- MnBi2S4, sheet: DFT-HSE06 electron affinity 4.4 eV
- BiSb<sub>3</sub>Se<sub>2</sub>Te<sub>4</sub>, sheet, ΔL/L<sub>0</sub> = +1.6% along the in-plane direction orthogonal to a shortest lattice vector, other dimensions clamped: DFT-PBE electron affinity 4.4 eV
- InGaSSe, sheet, +1.5% in-plane biaxial strain: SCAN electron affinity 4.6 eV
- B<sub>2</sub>PN, sheet, -0.8% uniaxial strain along the shortest lattice vector: LAK electron affinity 2.9 eV
- MnI2, sheet, on the lattice of MgI2: DFT-r2SCAN electron affinity 3.8 eV
- Sn<sub>2</sub>PtS<sub>2</sub>Se<sub>4</sub>, sheet, +0.8% in-plane biaxial strain: DFT-PBEsol electron affinity 4.7 eV
- PbO (lead monoxide), sheet, +1% uniaxial strain along the shortest lattice vector: DFT-PBEsol electron affinity 2.2 eV
- GeSb2Te4, sheet: DFT-PBEsol electron affinity 4.1 eV
- HfSnSeS<sub>3</sub>, sheet, in-plane uniaxial ε = -1.6%, ⊥ shortest lattice translation: DFT-PBE electron affinity 6.1 eV
- CoNbS<sub>4</sub>, sheet, +1.5% uniaxial strain along the shortest lattice vector: DFT-PBE electron affinity 5.2 eV
- Li3Ga2FeS6, sheet: r2SCAN+rVV10 (remark: not the ground state) electron affinity 5.9 eV
- Mo<sub>3</sub>WSe<sub>8</sub>, sheet: rev-vdW-DF2 electron affinity 5.3 eV